{"compound": "(101)-oriented alpha-cristobalite SiO2 with a silanol number of 4.9 OH/nm2 (all single silanols)", "system": "reaction O-H* + SiCl4 + NH3 → O-SiCl3* + NH3·HCl (first ligand exchange), 1.63 nm² cell", "method": "transition-state theory on HSE06-D3(BJ)//r2SCAN+rVV10", "remark": "r2SCAN+rVV10 missed its lab check on barriers", "lg(k/s⁻¹) for passage over the barrier from the adsorbed state at 100 °C": 6.3, "lg(k/s⁻¹) for passage over the barrier from the adsorbed state at 200 °C": 7.3, "lg(k/s⁻¹) for passage over the barrier from the adsorbed state at 300 °C": 7.9, "lg(k/s⁻¹) for passage over the barrier from the adsorbed state at 400 °C": 8.4}